{"formula": "gas-phase reaction AlH2(Me-amd) → AlH2(CH3NC(CH3)NCH2) + H", "case": "Me-amd: N,N'-dimethylacetamidinate", "xc": "RPBE//PBE0-D3(BJ)", "remark": "not checked against measurements", "enthalpy of reaction at 298 K [kJ mol⁻¹]": 331.9}